Computed values

With r²SCAN, we obtain for the titanium gallium nitride Ti$_3$Ga$_2$N$_2$ in P6$_3$/mmc, No. 194 a ρ of 5.74 g/cc, an energy relative to competing phases of 42 meV per atom, a cohesive energy of 5.48 eV/atom and an electronic density of states at the Fermi level N(E$_F$) of 0.50 per eV per atom.
Calculations on Se$_2$S$_6$ in Fddd, No. 70 with r2SCAN+rVV10 yield a ρ of 2.77 g/cc, an energy relative to competing phases of 22 meV per atom and a cohesive energy of 2.96 eV/atom. In experiments on Se2S6 (phase not stated), the density is 2.44 g/cm³.